Within r2SCAN+rVV10, a K2Se3(110)/AgScSe2(10-10) junction is found to have a work of separation of 0.522 J/m², a shortest distance across of 2.80 Å and an interface dipole of -1.96 eV.
a HfN(100)/ZrSe2(0001) junction, lattice match 2 was studied in r2SCAN+rVV10, where its shortest distance across equals 2.73 Å and its interface dipole equals -2.96 eV.